Computed values

r2SCAN predicts that Zr2PtNi [P21/m] has a cell volume per atom of 17.9 Å3/atom.

GFN1-xTB (tight binding) predicts that Al4As3Sb [P-4m2] has a cell volume per atom of 22.6 Å3/atom.

r2SCAN+D3(BJ)-ATM+SOC gives MAX-phase V₂GaC (under biaxial strain of +1% in the (0001) plane) a cell volume per atom of 11.8 Å3/atom.

PBEsol gives Ce₂FeGe₄ [Amm2, orthorhombic] (ε_[100] = +2%, uniaxial) a cell volume per atom of 19.7 Å3/atom.

MACE-MPA-0 (machine-learned potential) gives UPd₂Al₃ [P6/mmm, hexagonal] (remark: not the ground state) a cell volume per atom of 17.7 Å3/atom.

AM05 predicts that MgLi₂SiTe₄ [I-42m, tetragonal] has a cell volume per atom of 30.3 Å3/atom.

rVV10 gives Ge₃H₁₂AlN [R3m, rhombohedral] a cell volume per atom of 12.1 Å3/atom.

GFN1-xTB (tight binding) gives Ga2Al6P6BiSb [Cm] (at 0.5 GPa) a cell volume per atom of 23.4 Å3/atom.